Simulation summary

We ran DFT-r2SCAN on MgZnAl2As2Te2 in P-421m and found that its D_calc is 4.27 g/cm³, its decomposition energy ΔEd (compound minus competing phases) is 81 meV/atom and its cohesive energy per atom is 3.22 eV/atom.
When WPtZn in F-43m, #216 is calculated with DFT-r2SCAN, the D_calc is 14.30 g/cm³, the decomposition energy ΔEd (compound minus competing phases) is 467 meV/atom, the cohesive energy per atom is 4.99 eV/atom and the density of states at the Fermi level is 0.04 per eV per atom.
We ran DFT-r2SCAN on Si5O(AsO4)6 in R-3 and found that its D_calc is 3.47 g/cm³, its decomposition energy ΔEd (compound minus competing phases) is 32 meV/atom and its cohesive energy per atom is 5.03 eV/atom.
When CaPbLu7Al7O24 in P1, #1 is calculated with PBE0, the D_calc is 8.19 g/cm³ and the decomposition energy ΔEd (compound minus competing phases) is 57 meV/atom.